According to GFN1-xTB (tight binding), tungsten disulfide (No. 160) has an E − E_2H of -1.11 meV per atom.